Pd₃V₂ (I4/mmm) was studied in r²SCAN, where its mean Bader basin volume (V) equals 10.7 Å³ and its mean Bader basin volume (Pd) equals 17.1 Å³.

InCa₂NaF₈ (Pmmm) was studied in r²SCAN, where its mean Bader basin volume (Na) equals 8.1 Å³, its mean Bader basin volume (Ca) equals 11.4 Å³, its mean Bader basin volume (In) equals 10.9 Å³ and its mean Bader basin volume (F) equals 14.2 Å³.

Within r²SCAN, Ca2Pt2Cd (Immm) is found to have a mean Bader basin volume (Ca) of 13.9 Å³, a mean Bader basin volume (Pt) of 30.0 Å³ and a mean Bader basin volume (Cd) of 23.4 Å³.

Within r²SCAN, Ni₂Sc₃Ge₃ (Cmcm) is found to have a mean Bader basin volume (Sc) of 11.4 Å³, a mean Bader basin volume (Ni) of 16.3 Å³ and a mean Bader basin volume (Ge) of 21.5 Å³.

Within r²SCAN, RhNiAs (P4/nmm) is found to have a mean Bader basin volume (Ni) of 10.1 Å³, a mean Bader basin volume (Rh) of 15.3 Å³ and a mean Bader basin volume (As) of 13.8 Å³.

Y6BiSb2Se3 (C2/m) was studied in r2SCAN+rVV10, where its mean Bader basin volume (Y) equals 16.6 Å³, its mean Bader basin volume (Bi) equals 41.3 Å³, its mean Bader basin volume (Sb) equals 40.4 Å³ and its mean Bader basin volume (Se) equals 33.3 Å³.

W3NiIr4 (I4/mmm) was studied in r²SCAN, where its mean Bader basin volume (W) equals 12.8 Å³, its mean Bader basin volume (Ni) equals 10.3 Å³ and its mean Bader basin volume (Ir) equals 16.4 Å³.

Within r²SCAN, Al₂Y₄O (I4/mmm) is found to have a mean Bader basin volume (Y) of 18.3 Å³, a mean Bader basin volume (Al) of 41.2 Å³ and a mean Bader basin volume (O) of 13.1 Å³.

Within r²SCAN, Sn₄Ti₆Hf (R3̄m) is found to have a mean Bader basin volume (Hf) of 18.0 Å³, a mean Bader basin volume (Ti) of 13.4 Å³ and a mean Bader basin volume (Sn) of 28.8 Å³.

Within r²SCAN, SnGa₃Ni₄Ca₂ (P4̄m2) is found to have a mean Bader basin volume (Ca) of 13.5 Å³, a mean Bader basin volume (Ni) of 17.3 Å³, a mean Bader basin volume (Ga) of 17.9 Å³ and a mean Bader basin volume (Sn) of 22.3 Å³.

Within r²SCAN, RhCoLaP₂ (I4̄m2) is found to have a mean Bader basin volume (La) of 21.4 Å³, a mean Bader basin volume (Co) of 11.6 Å³, a mean Bader basin volume (Rh) of 16.4 Å³ and a mean Bader basin volume (P) of 18.1 Å³.

Within r2SCAN+rVV10, Bi₃Sn (R3̄m) is found to have a mean Bader basin volume (Sn) of 30.7 Å³ and a mean Bader basin volume (Bi) of 34.3 Å³.